Simulation summary

Crystal; Symmetry; Theory; In2GaAlN4–In2GaAlAs4 mixing energy (Pm endmembers as reference) [meV atom⁻¹]
In2GaAlAsN3; Pm; DFT (PBE); 90.53